Simulation summary

CrMoN₂ (P6₃/mmc, #194), (101̄0) surface plane, slab thickness = 4.8 Å by DFT-PBE (remark: doubtful) → surface energy σ 1.61 J m⁻²
ZrTaB₂ (R3̄m, #166), (101̄0) surface plane, slab thickness = 3.9 Å by DFT-PBE → surface energy σ 2.77 J m⁻²
TaWN₂ (P3m1, #156), (112̄0) surface plane, slab thickness = 7.7 Å by MACE-MPA-0 (machine-learned potential) → surface energy σ 1.03 J m⁻²
TiMoN₂ (P3̄m1, #164), (101̄0) surface plane, slab thickness = 7.4 Å by DFT-PBEsol → surface energy σ 2.30 J m⁻²
Li₄NH (I4₁/a, #88), (001) surface plane, slab thickness = 12.3 Å by SevenNet-0 (machine-learned potential) → surface energy σ 0.68 J m⁻²
B3 AlAs, (110) surface plane, slab thickness = 10.0 Å by PBE+D3 (remark: doubtful: it includes the strain energy of another functional's geometry) → surface energy σ 0.91 J m⁻²
ZrN (P6₃/mmc, #194), (101̄0) surface plane, slab thickness = 11.0 Å by DFT (r2SCAN) (remark: doubtful: it includes the strain energy of another functional's geometry) → surface energy σ 2.21 J m⁻²
Pb₄SSe₃ (P4/mmm, #123), (110) surface plane, slab thickness = 12.1 Å by r2SCAN+rVV10 (remark: doubtful: it includes the strain energy of another functional's geometry) → surface energy σ 0.34 J m⁻²
TaW2MoN4 (P3m1), (11-20) surface, 7.2 Å film by DFT-PBE → surface energy σ 2.40 J m⁻²
CuZn (R3̄m, #166), (112̄0) surface plane, slab thickness = 5.2 Å by DFT (LDA) → surface energy σ 1.60 J m⁻²
HfZr (P6̄m2, #187), (112̄0) surface plane, slab thickness = 9.7 Å by SevenNet-0 (machine-learned potential) → surface energy σ 1.62 J m⁻²
YAuGe (P6₃mc, #186), (112̄0) surface plane, slab thickness = 4.5 Å by DFT-PBE → surface energy σ 1.13 J m⁻²
BaFe2PAs (I4mm), (100) surface, 3.9 Å film by RPBE (remark: doubtful: it includes the strain energy of another functional's geometry) → surface energy σ 1.24 J m⁻²
Al₂O₃ (R3m, #160), (112̄0) surface plane, slab thickness = 6.0 Å by MACE-MPA-0 (machine-learned potential) → surface energy σ 1.03 J m⁻² [lab value: Al2O3 (phase not stated): mean surface energy 0.9 J/m²]
Al₆As₅P (Cm, #8), (010) surface plane, slab thickness = 18.1 Å by PET-OMat-S (machine-learned potential) → surface energy σ 0.71 J m⁻²
IrPtGeSi (Pmn2₁, #31), (100) surface plane, slab thickness = 5.4 Å by MACE-MPA-0 (machine-learned potential) → surface energy σ 1.49 J m⁻²
InGaSb₂ (P3m1, #156), (112̄0) surface plane, slab thickness = 6.8 Å by SCAN (remark: doubtful: it includes the strain energy of another functional's geometry) → surface energy σ 0.44 J m⁻²
Ti2HfCN2 (Immm), (010) surface, 8.9 Å film by DFT-PBE → surface energy σ 1.32 J m⁻²
B20 CoSi (P213), (001) surface, 13.2 Å film by PET-OMat-S (machine-learned potential) → surface energy σ 1.87 J m⁻²
CaNiGeH (P4/nmm, #129), (100) surface plane, slab thickness = 7.9 Å by DFT-PBEsol → surface energy σ 1.06 J m⁻²
rutile-type SiO₂, (001) surface plane, slab thickness = 6.7 Å by DFT (LDA) → surface energy σ 3.29 J m⁻² [lab value: SiO2 (amorphous): mean surface energy 0.27 J/m² (surface enthalpy)]
rock-salt SnTe (Fm-3m), (110) surface, 9.0 Å film by DFT (LDA) (remark: doubtful: it includes the strain energy of another functional's geometry) → surface energy σ 0.42 J m⁻²
Ca₂ZnN₂ (I4/mmm, #139), (100) surface plane, slab thickness = 8.9 Å by PBE+D3(BJ) (remark: doubtful: it includes the strain energy of another functional's geometry) → surface energy σ 1.71 J m⁻²
GeSiO₄ (P2₁/c, #14), (010) surface plane, slab thickness = 4.4 Å by DFT-PBE → surface energy σ 0.80 J m⁻²
HfZr₃ (P6̄m2, #187), (112̄0) surface plane, slab thickness = 4.8 Å by DFT-PBEsol → surface energy σ 1.86 J m⁻²
Ga₂AlP₃ (Imm2, #44), (010) surface plane, slab thickness = 17.5 Å by PBE+D3(BJ) (remark: doubtful: it includes the strain energy of another functional's geometry) → surface energy σ 0.98 J m⁻²
L12 Au₃Ni (Pm3̄m, #221), (111) surface plane, slab thickness = 9.2 Å by PET-OMAD-S (machine-learned potential) → surface energy σ 1.16 J m⁻²
Cu₂As (P4/nmm, #129), (100) surface plane, slab thickness = 7.5 Å by DFT (r2SCAN) → surface energy σ 0.94 J m⁻²
chalcopyrite Ga₂PAs (I4̄2d, #122), (110) surface plane, slab thickness = 9.8 Å by PBE+D3 (remark: doubtful: it includes the strain energy of another functional's geometry) → surface energy σ 0.88 J m⁻²
InScSe₃ (P6₃/mmc, #194), (112̄0) surface plane, slab thickness = 4.3 Å by DFT-PBE (remark: doubtful: it includes the strain energy of another functional's geometry) → surface energy σ 0.16 J m⁻²
PtCu₂ (P2₁/m, #11), (010) surface plane, slab thickness = 5.4 Å by PET-OMAD-S (machine-learned potential) → surface energy σ 2.07 J m⁻²
NiO (Fm-3m), (110) surface, 8.6 Å film by PET-OMAD-S (machine-learned potential) → surface energy σ 1.00 J m⁻²